Simulation summary

When TiO₂ in Pnma is calculated with GFN1-xTB (tight binding) (remark: doubtful: it relaxed to a cell whose proportions differ from the given one's by over 8%), the ΔE relative to Pbca is 127.9 meV atom⁻¹.